Task: estimate the r²SCAN with HSE06 band edges result for C on O's site in In3PO4 (P63) (site 2b at 1/3 2/3 0.19) (remark: further charges may be stable).
Answer: (-1/-2) CTL above the VBM 0.81 eV and (-1/-2) CTL below the CBM 0.37 eV

Q: What does r²SCAN+rVV10 give for HgPdBr4 (mercury palladium bromide) (P2_1/c)?
A: The computed smallest same-k valence-to-conduction gap with SOC is 1.14 eV.